DFT results

Within r2SCAN meta-GGA, the monoclinic PdCu₂O₄(100) surface in C2/m is found to have a workfunction of 6.07 eV. Within r2SCAN meta-GGA, the monoclinic WHf₂C₃(131) surface in C2/m is found to have a workfunction of 3.37 eV.